First-principles data

r2SCAN gives interfacial Zn in the Cu(111)/Ta-TaN(0001) coincidence interface (Ta-terminated TaN, WC structure type) (area per solute 0.66 nm², supercell with 4:3 surface cells, rotation angle 30°, in-plane strains in TaN of -0.6% and -0.6%) (remark: this method missed its lab check; an idealized interface, with no sites tried inside the TaN; the host has moments that may be an artifact; the conductor would break within itself first) a Rice-Wang change in work of separation per solute atom, solute on the TaN fracture surface (negative if embrittling) of -0.23 eV and a change in ideal work of separation per unit area on solute segregation, solute remaining on the TaN surface of -0.06 J/m².